First-principles data

Task: estimate the r²SCAN result for selenium diffusion in bulk face-centered cubic silver (remark: this method missed its lab check).
Answer: migration energy of the substitutional selenium–silver vacancy complex 0.61 eV